Simulation summary

According to rev-vdW-DF2, the reaction CH3OH* → CH3* + OH* on Mo(110) precovered with 5.3 Cl per nm² (1.12 nm² cell) (remark: a structure isn't fully relaxed; a lower path, on which other bonds change too, may exist) has a d(C–O) at the transition state for the bond being cleaved of 2.19 angstrom, an imaginary frequency of the transition state (magnitude, rigid slab) of 367 cm⁻¹, a Bader charge on the adsorbate in the transition state (net) of -0.43 e and a ZPE(TS) − ZPE(reactant state) of -0.17 eV.
According to rev-vdW-DF2, *CH3O → *CH3 + *O on the Al/Ru-terminated RuAl(110) facet has a d(C–O) at the transition state for the bond being cleaved of 1.83 angstrom, an imaginary frequency of the transition state (magnitude, rigid slab) of 540 cm⁻¹, a Bader charge on the adsorbate in the transition state (net) of -1.08 e and a ZPE(TS) − ZPE(reactant state) of -0.11 eV.